Formula, Symmetry, System, Theory, Remark, Result
TiRuRhAl, F-43m, "Si substituting for Al, 1 in 8", vdW-DF-cx, -, electronic density of states near the Fermi level (within about 0.4 eV) 0.366 states/eV per atom
BrHHfS, R3m, "ultrathin sheet, 1 layer", HSE06+D3, -, computed minimum vertical band gap 3.351 eV; harmonic average of the effective mass of holes over crystal directions 0.540 mₑ
Zr3AlN, Cmcm, "Pb substituting for Zr (14-fold site), 16.7% Pb", r2SCAN, -, electronic density of states near the Fermi level (within about 0.4 eV) 0.551 states/eV per atom
(100)-oriented O8Ti2VW surface, Cmmm, 9.8 Å film, HSE06, not the ground state; doubtful: it includes the strain energy of another functional's geometry, surface energy 0.7 J/m^2
(010)-oriented P2Zn surface, Pna2_1, 10.2 Å film, r2SCAN+D3(BJ), -, work function Φ 4.8 eV
As2Sc7Te2, Imm2, -, HSE03, "doubtful: the average over energy may be far from the value at the Fermi level itself, and can even change the other way", electronic density of states near the Fermi level (within about 0.4 eV) 0.662 states/eV per atom
Cu3SbS4, Pmn21, "As substituting for Sb, 1 in 4", OFR2, doubtful: it includes the strain energy of another functional's geometry, energy of substitution 0.2 eV
Cu3La2NiSi4, P-4m2, "Fe incorporated on the Cu sublattice (site 1 of 3), 1 in 9", r2SCAN, -, electronic density of states near the Fermi level (within about 0.4 eV) 0.400 states/eV per atom; degree of spin polarisation around EF -7.66 %; net spin magnetisation per cell 2.052 μ_B; maximum atom-resolved spin moment 2.121 μ_B